DFT results

| formula | symmetry | case | theory | result |
|---|---|---|---|---|
| K2NaGaP2 | Ibam | +3% uniaxial strain along [010], other dimensions held | revPBE | m<sub>e</sub>* 0.18 m₀ |
| monoclinic ordered W<sub>0.25</sub>Mo<sub>0.75</sub>Se<sub>0.75</sub>Te<sub>1.25</sub> | Pm | (001) biaxial strain, ε = +1.5% | PBE | density of states within about 0.4 eV of the Fermi energy 0.332 states/eV per atom |
| H2CdO2 | - | sheet, -2% biaxial strain in its plane | PBEsol | IP 4.2 eV |
| trigonal BaSrHgSb<sub>2</sub> | P3m1 | - | PET-OMAD-S (machine-learned potential) | lowest ω<sub>opt</sub>(Γ) (< 0 if imaginary) 55.99 cm^-1 |
| monoclinic Si<sub>4</sub>C<sub>3</sub>Ge | Cm | -2% uniaxial deformation along [001] | PET-OMAD-S (machine-learned potential) | strain-induced change in total energy 4.897 meV atom⁻¹; uniaxial normal stress (compression negative) -6.297 GPa |
| rhombohedral ordered Hf<sub>0.4</sub>Zr<sub>0.4</sub>Ti<sub>0.2</sub>N | R-3m | - | WC | density of states within about 0.2 eV of the Fermi energy 0.364 states/eV per atom |
| Bi2ScSbSe2Te4 | - | sheet, +6% biaxial strain in its plane | MACE-MPA-0 (machine-learned potential) | strain-induced change in total energy 41.48 meV atom⁻¹; mean normal membrane stress (tension positive) 2.997 N/m |
| trigonal K<sub>2</sub>PtC<sub>2</sub> | P-3m1 | - | GW (G0W0@PBE) | calculated E<sub>g</sub> 1.6 eV |